[r2SCAN] beta-Si3N4 in P63/m, C on Si's site next to Mg on Si's site, charge 0, atom: N with 1 C at 1.32 Å, 1 Si at 1.73 Å and 1 Mg at 2.00 Å, 1.3 Å from the defect: N Bader charge q (ground state) = -1.81 e, change in N Bader charge relative to the perfect crystal = 0.50 e
[r2SCAN] wurtzite AlN in P63mc, interstitial N next to interstitial N, charge -2, atom: N with 1 N at 1.52 Å and 4 Al at 1.77 to 2.11 Å, part of the defect: N Bader charge q (ground state) = -1.59 e, change in N Bader charge relative to the perfect crystal = 0.81 e
[r²SCAN on r²SCAN+rVV10 geometries] (101)-oriented α-cristobalite SiO₂ with a single-silanol surface concentration of 4.9 × 10¹⁴ cm⁻², N atom (in C4H14N3Sn; bonded to 2 H and Sn; accepting an H bond from O) of the adsorbed product of the step O-Sn(NMe2)3* + NH3 → O-Sn(NH2)(NMe2)2* + HNMe2 (earlier: Sn(NMe2)4 binds at O-H and loses NMe2 as HNMe2), at a coverage of 0.61/nm² (remark: the product may have lower forms): ground-state QTAIM charge of N = -1.34 e, net Bader charge of the core-ionized nitrogen atom, core-hole charge included = -1.27 e, increase in the adsorbate's Bader electron population with the core hole (an overestimate of the charge transfer) = 0.15